Simulation summary

alpha-aluminum(III) oxide, nearest-neighbor C_Al–N_O pair, charge +1, spin 1/2, about C1 symmetry, nucleus: Al with 5 O at 1.76 to 2.06 Å and 1 N at 2.13 Å, 2.13 Å from the atom with the most spin | r²SCAN on HSE06 geometries (remark: this charge is never the stable one) | e²qQ/h of ²⁷Al: -6.17 MHz | spin-up minus spin-down electron count in the atom's Voronoi cell: -0.004 electrons
wurtzite AlN (space group P63mc), Al on N's site, charge 0, spin 1, about C3v symmetry, nucleus: Al with 4 N at 1.87 to 1.90 Å, 4.88 Å from the atom with the most spin, mean of 6 alike | r²SCAN on HSE06 geometries | e²qQ/h of ²⁷Al: 2.66 MHz | spin-up minus spin-down electron count in the atom's Voronoi cell: 0.008 electrons